DFT results

1. *BH2Cl → *BH2 + *Cl over Rh(211): harmonic transition-state theory on rev-vdW-DF2 (remark: this method missed its lab check on barriers) decadic logarithm of the forward rate coefficient in s⁻¹ at 200 °C 10.3, decadic logarithm of the forward rate coefficient in s⁻¹ at 300 °C 10.8, decadic logarithm of the forward rate coefficient in s⁻¹ at 400 °C 11.1, lg(k_rev/s⁻¹) at 300 °C, site-normalised, unit coverages 3.6, log10 of the probability of reaction per surface impingement from the gas at 300 °C 0.0
2. the reaction Mo(CH2CHCH2)Cp(CO)2* → Mo(CH2CHCH2)Cp(CO)* + CO* on Mo(110) precovered with 2.9 CH2CHCH2 per nm², 1.75 nm² cell: harmonic transition-state theory on optB88-vdW//rev-vdW-DF2 (remark: the same calculation in rev-vdW-DF2 missed its lab check on clean surfaces' barriers; the layer rearranges into a higher form than its reference, and a lower one may exist; an adsorbed state may be short-lived; the search may have missed a lower arrangement of the layer; only an estimate, as no saddle converged; may be too fast, as any rise to the separated fragments isn't counted) decadic logarithm of the forward rate coefficient in s⁻¹ at 200 °C 7.4, decadic logarithm of the forward rate coefficient in s⁻¹ at 300 °C 8.3, decadic logarithm of the forward rate coefficient in s⁻¹ at 400 °C 9.0